DFT results

DFT (PBEsol) predicts that the (100) facet of α-LiFeO2-type InLiO2 (10.8 Å slab) has an IP of 5.5 eV.